DFT-r2SCAN gives the (11-20) surface of LaNi2In (R-3m) (8.8 Å film) a WF of 3.66 eV.
DFT-r2SCAN gives As substituting for Si in RuNi3Si8 (Fmmm) (1 in 16) a mean density of states in a window of roughly ±0.4 eV centred on E_F of 0.200 states/eV per atom.
DFT-PBEsol predicts that an iron substitutional on rhodium (Fe_Rh) in Al6Ni3Co2Rh (P4mm) (1 out of 4) has a mean density of states in a window of roughly ±0.4 eV centred on E_F of 0.483 states/eV per atom and a maximum atom-resolved spin moment of 0.162 μB.
DFT-HSE06 gives AlNb8 (Fmmm) a mean density of states in a window of roughly ±0.4 eV centred on E_F of 0.797 states/eV per atom.
DFT-PBEsol predicts that Pb4ZrHf3Mg8 (I4/mmm) has a mean density of states in a window of roughly ±0.4 eV centred on E_F of 0.505 states/eV per atom, an arithmetic mean of the Voigt and Reuss shear moduli of 44.28 GPa, a Young's modulus (Voigt–Reuss–Hill average) of 109.1 GPa, a highest Γ-point phonon frequency of the simulation cell of 275.6 cm-1, an excess enthalpy over a mechanical mixture of P4/mmm Mg2HfPb and P4/mmm Mg2ZrPb of -0.006 meV/atom and a ν_H of 0.232.
r2SCAN+D4 predicts that In5N3As2 (R-3m) (remark: doubtful: it includes the strain energy of another functional's geometry) has an E_f of 0.15 eV/atom.
DFT-PBEsol predicts that W8Nb2Ta (C2/m) has an E_f of -0.07 eV/atom.
HISS predicts that a (001) thin film of Co4Fe3 (thickness ≈ 10 Å, indexed as {100} in the underlying cubic cell, Ni substituted for the outermost Co) (remark: doubtful: the cells may be in different spin or electronic states, so their differences needn't come from the stated change) has a mean density of states in a window of roughly ±0.2 eV centred on E_F of 0.195 states/eV per atom, a DOS spin polarization near E_F of 18.44 % and a maximum atom-resolved spin moment of 3.487 μB.
DFT-r2SCAN predicts that a molybdenum substitutional on manganese (Mo_Mn) in AlMn (Pm-3m) (1 out of 16) has a mean density of states in a window of roughly ±0.4 eV centred on E_F of 0.517 states/eV per atom, a DOS spin polarization near E_F of -41.85 %, a net spin magnetisation per cell of 50.37 μB and a maximum atom-resolved spin moment of 3.478 μB.
DFT-HSE06 predicts that a tin substitutional on indium (Sn_In) in InAgSe2 (R-3m) (1 out of 7) (remark: doubtful: it includes the strain energy of another functional's geometry) has an energy of substitution of 0.48 eV.
PBEsol+DMFT predicts that a nickel substitutional on zinc (Ni_Zn) in ilmenite-type TiZnO3 (doped with 12.5% nickel) has a long-time d-shell moment in the paramagnet (maximum over sites) of 1.858 μB and a max. d-shell μ_inst of 1.901 μB.
DFT-HSE06 predicts that a (110) thin film of RuV (thickness t ≈ 8 Å) has a mean density of states in a window of roughly ±0.2 eV centred on E_F of 0.654 states/eV per atom.